Simulation summary

SnS2 [P-3m1], 1T polytype, in tension along [2-1-10], other stresses relaxed by optB88-vdW → true stress in tension at 1% strain 1.02 GPa, true stress in tension at 2.5% strain 2.40 GPa, true stress in tension at 5% strain 4.34 GPa, true stress in tension at 7.5% strain 5.85 GPa, true stress in tension at 10% strain 7.08 GPa, true stress in tension at 12.5% strain 8.03 GPa